Computed values

[MS2] Cs₄Ba₅Na₃ (Amm2, #38) (remark: doubtful: it includes the strain energy of another functional's geometry): mixing energy relative to CsBa₂ and CsNa₂ in the P63/mmc structure = 30.79 meV atom⁻¹